First-principles data

[r2SCAN meta-GGA] Hf3GeO8 (Cmmm), at 3 GPa: average volume per atom = 10.1 Å³ per atom
[DFT (PBE)] B5FeSi4 (R3m): lattice parameter a = 3.199 angstrom, unit-cell parameter c = 38.51 angstrom